{"formula": "NiZn₂", "sg": "P-3m1, no. 164", "xc": "LDA", "calculated E_g [eV]": 0.00}
{"formula": "ordered Sc₀.₇₅Al₀.₂₅N", "sg": "Pm-3m, no. 221", "case": "uniaxial strain ∥ [001]: -2.25%", "xc": "HSE06", "calculated E_g [eV]": 1.34}